DFT results

Formula	Symmetry	Case	Method	Remark	Result
Sc4In2AlN7	R3m	-0.75% uniaxial strain along [0001]	PET-OMat-S (machine-learned potential)	-	energy relative to the unstrained cell 0.706 meV/atom; uniaxial stress, positive in tension -2.581 GPa
monoclinic Nb2WMoS8	Cm	-4.5% uniaxial strain along [001], other dimensions held	DFT-LDA	-	energy relative to the unstrained cell 25.54 meV/atom; uniaxial stress, positive in tension -10.90 GPa
tetragonal CsRbCl2	P4/mmm	+2% biaxial strain in the (001) plane, other dimensions held	PET-MAD-S 1.6 (machine-learned potential)	-	energy relative to the unstrained cell 3.876 meV/atom; mean in-plane stress, positive in tension 0.897 GPa
monoclinic Ge6SSe2Te3	C2	+1% biaxial strain in the (001) plane, other dimensions held	DFT (PBE)	-	energy relative to the unstrained cell 0.896 meV/atom; mean in-plane stress, positive in tension 0.732 GPa
orthorhombic CsKPdBr4	Pmmm	+6.75% shear strain between [100] and [010]	PET-OMat-S (machine-learned potential)	-	energy relative to the unstrained cell 2.016 meV/atom; shear stress 0.235 GPa
rhombohedral ZrTaCN	R3m	+1.5% biaxial strain in the (0001) plane	PET-OMat-S (machine-learned potential)	-	energy relative to the unstrained cell 7.685 meV/atom; mean in-plane stress, positive in tension 6.875 GPa
thiogallate-type cadmium thioaluminate	-	+2% biaxial strain in the (110) plane, other dimensions held	PET-MAD-S 1.6+D3(BJ) (machine-learned potential)	-	energy relative to the unstrained cell 6.036 meV/atom; mean in-plane stress, positive in tension 2.072 GPa
beta-tin	-	-1.5% biaxial strain in the (001) plane	CHGNet 0.3.0 (machine-learned potential)	-	energy relative to the unstrained cell 0.826 meV/atom; mean in-plane stress, positive in tension -0.309 GPa
ReO3-type aluminum fluoride	-	-3% biaxial strain in the (001) plane, other dimensions held	r2SCAN meta-GGA	-	energy relative to the unstrained cell 28.86 meV/atom; mean in-plane stress, positive in tension -13.48 GPa
orthorhombic BaSrZr2O6	Amm2	+2.4% biaxial strain in the (100) plane	MACE-MPA-0 (machine-learned potential)	-	energy relative to the unstrained cell 14.36 meV/atom; mean in-plane stress, positive in tension 5.721 GPa
Bi3SbTe6	-	atomically thin sheet, +2% uniaxial strain along a shortest lattice vector	DFT (PBEsol)	-	energy relative to the unstrained cell 1.983 meV/atom; uniaxial stress, positive in tension 1.032 N/m
tetragonal Hg3ZnTe4	P-4m2	+2.4% biaxial strain in the (001) plane	Stillinger-Weber (force field)	-	energy relative to the unstrained cell 6.215 meV/atom; mean in-plane stress, positive in tension 1.265 GPa
wurtzite indium arsenide	-	+1% biaxial strain in the (0001) plane, other dimensions held	DFT (PBEsol)	-	energy relative to the unstrained cell 1.880 meV/atom; mean in-plane stress, positive in tension 1.310 GPa
RuNi2Cu2	C2/m	-1.5% biaxial strain in the (100) plane	CHGNet 0.3.0 (machine-learned potential)	-	energy relative to the unstrained cell 4.093 meV/atom; mean in-plane stress, positive in tension -3.750 GPa
TiVO4	Cmmm	-3% uniaxial strain along [010], other dimensions held	DFT (PBE)	doubtful	energy relative to the unstrained cell 14.14 meV/atom
Sb	-	sheet, +2% biaxial strain in its plane	MACE-MPA-0 (machine-learned potential)	-	energy relative to the unstrained cell 6.477 meV/atom; mean in-plane stress, positive in tension 0.909 N/m